Calculated properties

When RbTaTe3 (No. 194) is calculated with r2SCAN+rVV10, the EF-referenced center of mass of the occupied Te 5p partial DOS is -2.53 eV. We ran r2SCAN on YNi3Cu2 (No. 191) and found that its unscreened Drude ħω_p is 3.95 eV, its lowest of the three principal unscreened plasma energies is 3.54 eV, its first (lowest) plasmon energy is 8.29 eV, its Q_LSP (−ε′/ε″) at 633 nm is 0.54, its fraction of incident sunlight absorbed by an opaque specimen is 35 % and its T_lum (film thickness 10 nm) is 27 %.